DFT results

Within PBEsol, Nb₃TiCN₃ (space group P4mm) is found to have an E_form of -1.21 eV atom⁻¹.

Within PBEsol, NbRuIrCo (space group Pmmm) is found to have a ρ(300 K) of 12.2 μΩ·cm.

Ti₂TaNbC₄ (space group Pmmm) was studied in PBEsol, where its bulk elastic modulus equals 302 GPa.

FeCoPt2Ni4 (space group C222) was studied in PBEsol, where its DOS within ~0.4 eV of E_F equals 1.184 states/eV per atom, its spin polarisation of the electronic states near the Fermi level equals -45.94 %, its G_VRH equals 101.9 GPa, its E_Hill equals 267.3 GPa, its highest Gamma-point phonon wavenumber of the calculated cell equals 276.1 cm^-1 and its maximum atom-resolved spin moment equals 2.915 Bohr magnetons.

Within r²SCAN+D4, ordered Ga₀.₂₅Al₀.₇₅As (space group Pmm2) is found to have a static dielectric constant κ of 10.8.

Within DD-PBE0, ordered CaS₀.₅Se₀.₅ (space group R3m) (on the lattice of Sr2SSe) is found to have a computed minimum direct energy gap of 3.602 eV.

Within PBEsol, AgNi₂VS₄ (space group P4̄2m) (-1.2% uniaxial strain along [110]) (remark: without LO-TO splitting) is found to have a highest optical phonon frequency at Γ of 447 cm^-1.

CdZn2S2Se (space group I-4m2) was studied in HSEsol, where its computed minimum direct energy gap equals 2.284 eV.